Calculated properties

crystal & symmetry & system & theory & result \\
\hline
Al1 Co2 Mn1 & P4/mmm & Cd-on-Al substitution (Cd_Al), substituted fraction x = 1/8 & DFT (PBEsol) & density of states within about 0.4 eV of the Fermi energy 0.744 states/eV per atom; spin polarisation in the vicinity of the Fermi level 46.16 %; net spin magnetic moment per cell 31.84 Bohr magnetons; highest spin moment of any atom 2.774 Bohr magnetons \\
In6 Ir1 Sr1 & Pmma & - & r2SCAN meta-GGA & density of states within about 0.4 eV of the Fermi energy 0.291 states/eV per atom \\
Sc4Ir3Ni & I4/mmm & Ru substituting for Ir (site 1 of 2), 1 in 12 & DFT-LDA & density of states within about 0.4 eV of the Fermi energy 0.442 states/eV per atom \\
Ga9 Hf2 Mg1 & P4/mmm & Ta-on-Hf substitution (Ta_Hf), substituted fraction x = 1/8 & r2SCAN meta-GGA & density of states within about 0.4 eV of the Fermi energy 0.369 states/eV per atom \\
ordered Hf0.875Ti0.125C & C2/m & - & r2SCAN-L & density of states within about 0.4 eV of the Fermi energy 0.137 states/eV per atom \\
Al1 Te2 Zr6 & P31m & neutral antisite Zr on the Te sublattice (Zr_Te), supercell size: 27 atoms & HSE06 hybrid DFT & density of states within about 0.4 eV of the Fermi energy 0.542 states/eV per atom \\
ordered CaIn0.5Ga1.5Al2 & P-4m2 & neutral antisite Al on the Ga sublattice (Al_Ga) (4-fold site), supercell size: 40 atoms & r2SCAN+D3(BJ) & density of states within about 0.4 eV of the Fermi energy 0.251 states/eV per atom \\
In1 Ni5 Te1 & P4/mmm & I-on-Te substitution (I_Te), substituted fraction x = 1/4 & HSE06 hybrid DFT & density of states within about 0.4 eV of the Fermi energy 0.424 states/eV per atom \\
Ge6 Y5 & Cmmm & Sb-on-Ge substitution (Sb_Ge) (9-fold site), substituted fraction x = 1/18 & r2SCAN+SOC & density of states within about 0.4 eV of the Fermi energy 0.412 states/eV per atom \\
Al3 Rh4 Ti1 & P4/mmm & - & SOGGA & density of states within about 0.4 eV of the Fermi energy 0.564 states/eV per atom \\
Ta3TiV6W2 & R3m & - & HSE06 hybrid DFT & density of states within about 0.4 eV of the Fermi energy 0.849 states/eV per atom; formation energy referenced to the R-3m phases of Ta2V3W and Ti2V3W 3.068 meV/atom \\
Pt11In5 & P2/m & neutral Pt vacancy (site 6 of 7), 32-atom cell & r2SCAN meta-GGA & density of states within about 0.4 eV of the Fermi energy 0.416 states/eV per atom \\